We ran PBEsol on AlIn$_2$B$_2$N$_5$ (Cm, monoclinic) and found that its volume is 10.0 Å³ per atom.
When FeNi2S4 (C2/m) (on the lattice of FeV2S4) is calculated with PBEsol, the magnetic moment is 0.09 μB per atom.
When C$_{14}$H$_{12}$Cl$_6$Si$_2$ (P$\bar{1}$, triclinic) is calculated with r2SCAN+D3(BJ) (remark: doubtful: the cell isn't fully relaxed), the hole mass (harmonic mean over directions) is 4.915 m_e.
When BaCaSn2O6 (P4/mmm) is calculated with evGW0@r2SCAN, the calculated band gap is 3.42 eV.